Computed values

| formula | case | functional | remark | isotropic ²⁹Si hyperfine coupling a [MHz] | axial ²⁹Si hyperfine coupling b (A∥ = a + 2b) [MHz] |
|---|---|---|---|---|---|
| elemental silicon-I | C_{Si}–Zn_{Si} complex, charge 0, spin 1, about C3v symmetry, nucleus: Si with 4 Si at 2.36 to 2.37 Å, 3.85 Å from the atom with the most spin, mean of 3 alike | PBEsol on HSE06 geometries | the isotropic part lacks core polarization | -3.67 | -1.48 |